With HSE06, we obtain for Au₃In₂Sn (0 1 0) (P2₁/m, No. 11) (7.7 Å thin film) (remark: doubtful) a density of states within about 0.2 eV of the Fermi level of 0.319 states/eV per atom.

With LDA, we obtain for a (010)-cut slab of RuCuO₄ (~9 Å slab cut parallel to {100} of the tetragonal parent structure, with S occupying the outermost O sites) a density of states within about 0.2 eV of the Fermi level of 0.535 states/eV per atom.